Calculations on the reaction Ge2H6 → GeH3* + GeH3* (opening one of the surface's Si-O bonds) on dried a-SiO2 with strained, exposed Si sites and 1.4 free OH/nm² (1.45 nm² periodic slab model) with optB88-vdW//r²SCAN+rVV10 (remark: r2SCAN+rVV10 missed its lab check on barriers; one patch of a glass that a learned potential made; the slab has a lower form) yield an energy barrier with respect to the adsorbed state of 1.23 eV and a ΔETS (vs. separated reactants) of 0.56 eV. With HSE06-D3(BJ)//r²SCAN+rVV10, we obtain for the etch step (*Si)2(*SiCl)Si• + SF4(g) → (*Si)2(*SiCl)SiF + SF3(g) (the dangling bond taking F from SF4) on Cl-terminated Si(100)-(2×1), one Cl per dimer atom (in-plane supercell area: 1.18 nm2) (remark: this method missed its lab check on barriers; semilocal DFT tends to lower or remove radicals' barriers) a reaction barrier with respect to the adsorbed reactant of 0.21 eV, an apparent activation barrier relative to the separated reactants of 0.00 eV, an energy barrier of the back reaction from the adsorbed products of 1.79 eV and an effective barrier including desorption, defined as the largest rise from any state to a later state of 0.21 eV.